Simulation summary

## PdNiSi4 (space group R-3m)
PET-OMat-S (machine-learned potential) results
remark: doubtful: it relaxed to a cell whose proportions differ from the given one's by over 8%
bulk modulus: 132 GPa

## CuAl5 (space group P-3m1)
optB86b-vdW results
density of states within about 0.4 eV of the Fermi level: 0.369 states/eV per atom

## TiSn2S2Se4 (space group P3m1), uniaxial [11-20] strain of +2%
CHGNet 0.3.0+D3(BJ) (machine-learned potential) results
energy relative to the unstrained cell: 1.074 meV/atom
uniaxial stress, positive in tension: 0.743 GPa

## ordered W0.5Mo0.5Te2 (space group Pmmn), uniaxial [001] strain of +0.75%
GGA-PBE results
calculated smallest direct gap: 0.851 eV